Computed values

According to r2SCAN meta-GGA, BiP5O14 (space group Pnma) has a heat of formation of -2.17 eV/atom.

According to r2SCAN meta-GGA, triclinic Ni5 Rh2 V2 (space group P-1) has a heat of formation of -0.15 eV/atom.

At the r2SCAN meta-GGA level, tetragonal Al2 Ni1 Pd1 (space group P4/mmm) shows a heat of formation of -0.74 eV/atom.

According to r2SCAN+rVV10, hexagonal Ag2 Bi1 Sb1 Sr2 (space group P-6m2) has a heat of formation of -0.79 eV/atom.

At the r2SCAN meta-GGA level, TiPd6Hg (space group P4/mmm) shows a heat of formation of -0.45 eV/atom.

According to r2SCAN meta-GGA, hexagonal Ag1 Al3 Ca3 Si2 (space group P-62m) has a heat of formation of -0.46 eV/atom.

At the r2SCAN meta-GGA level, tetragonal Mg2 Pd1 Pt9 (space group P4/mmm) shows a heat of formation of -0.45 eV/atom.

According to r2SCAN meta-GGA, tetragonal Cu3 Pd1 Pt2 (space group P4/mmm) has a heat of formation of -0.14 eV/atom.

According to r2SCAN+rVV10, monoclinic C8H9N3O3 (space group P2_1) has a heat of formation of -0.16 eV/atom.

At the r2SCAN meta-GGA level, rhombohedral C5 O3 Ti8 (space group R-3m) shows a heat of formation of -1.73 eV/atom.

According to r2SCAN meta-GGA, Sr2Cu9Al (space group Cmmm) has a heat of formation of -0.09 eV/atom.

At the r2SCAN meta-GGA level, Co5Ni (space group C2/m) shows a heat of formation of 0.01 eV/atom.

At the r2SCAN meta-GGA level, orthorhombic Ca1 F5 Ga1 (space group P2_12_12_1) shows a heat of formation of -3.46 eV/atom.

According to r2SCAN meta-GGA, Gd3Co11B4 (space group P6/mmm) has a heat of formation of -0.26 eV/atom.

According to r2SCAN meta-GGA, tetragonal Au1 In4 Ti5 (space group P4/mmm) has a heat of formation of -0.30 eV/atom.

At the r2SCAN+rVV10 level, monoclinic Cl7 Hg3 Tl1 (space group C2/m) shows a heat of formation of -0.91 eV/atom.

At the r2SCAN+rVV10 level, orthorhombic O1 Se1 Sn1 Sr1 (space group Pnma) shows a heat of formation of -1.83 eV/atom.

At the r2SCAN meta-GGA level, MgRh2Ge (space group Fm-3m) shows a heat of formation of -0.64 eV/atom.

At the r2SCAN meta-GGA level, Mg5Au3Sn (space group P63/mcm) shows a heat of formation of -0.41 eV/atom.

According to r2SCAN+rVV10, orthorhombic Ag1 La1 S2 Se1 Sr1 (space group Cmcm) has a heat of formation of -1.84 eV/atom.

According to r2SCAN meta-GGA, tetragonal C2 Hf1 Ta1 (space group P4/mmm) has a heat of formation of -0.90 eV/atom.

At the r2SCAN meta-GGA level, monoclinic Fe9 Ge1 (space group C2/m) shows a heat of formation of -0.05 eV/atom.

At the r2SCAN meta-GGA level, Zr2RuPt3Si4 (space group P-4m2) shows a heat of formation of -0.98 eV/atom.

At the r2SCAN meta-GGA level, hexagonal Pd1 Sm1 Zn1 (space group P-62m) shows a heat of formation of -0.75 eV/atom.

According to r2SCAN meta-GGA, orthorhombic Ag1 Ba4 In1 O1 (space group Cmcm) has a heat of formation of -0.98 eV/atom.

At the r2SCAN+rVV10 level, Sr8PdZn2 (space group C2/m) shows a heat of formation of -0.11 eV/atom.

According to r2SCAN meta-GGA, monoclinic Ga1 Zn4 (space group C2/m) has a heat of formation of 0.05 eV/atom.

At the r2SCAN meta-GGA level, Ca2Pt2Ag (space group Immm) shows a heat of formation of -0.82 eV/atom.

At the r2SCAN meta-GGA level, orthorhombic Cu2 Sn1 Ti1 (space group Pmmn) shows a heat of formation of -0.08 eV/atom.

At the r2SCAN+rVV10 level, tetragonal As5 Ca8 P1 (space group I-4) shows a heat of formation of -1.33 eV/atom.

According to r2SCAN meta-GGA, rhombohedral Cr3 Mn3 Ni16 Si7 (space group R3m) has a heat of formation of -0.47 eV/atom.

When SbF3 (orthorhombic, Ama2) is measured, the formation enthalpy is -915.5 kJ/mol (298 K). At the r2SCAN+rVV10 level, SbF3 (space group Imm2) shows a heat of formation of -2.50 eV/atom.